Calculated properties

[r2SCAN ΔSCF] underdense amorphous InGaZnO4 of density 4.75 g/cm³, Ga atom (neighbours O at 1.90, 1.91, 1.95, 2.06 and 2.15 Å; nearest metal In at 3.11 Å; 2.55 Å from the defect) at interstitial H (charge +1; as a hydroxyl; nearest metals Zn at 2.5 Å, Ga at 2.6 Å, Zn at 2.6 Å, In at 2.6 Å and In at 2.8 Å) (remark: not checked against measurements; a learned potential made the glass; without the cell's charged background, about 0.2 eV higher per unit of positive charge): core-level Ga 2p binding-energy shift (relative to its element's mean in the defect-free film) = 0.74 eV
[r2SCAN ΔSCF] beta-Ga2O3 [C2/m], C on O's site next to a vacancy of O, charge -2, on the O site with 3 Ga at 1.84 to 1.94 Å and the O site with 4 Ga at 1.87 to 2.07 Å, atom: Ga with 4 O at 1.92 to 2.28 Å and 1 C at 1.93 Å, 1.9 Å from the defect (remark: such values missed their lab check, which had only other elements): core-level Ga 2p binding-energy shift (relative to the same site in the perfect crystal) = -1.36 eV, core-level Ga 2p binding-energy shift (relative to the mean over Ga's sites in the perfect crystal) = -1.40 eV, initial-state part of the Ga 2p shift (relative to the same site in the perfect crystal) = -0.92 eV, final-state (screening) part of the Ga 2p shift (relative to the same site in the perfect crystal) = -0.44 eV